Simulation summary

Compound	Space group	Case	Theory	Work function φ [eV]
SrPdSb	P-6m2	(11-20) surface, 11.3 Å film	optB86b-vdW	4.03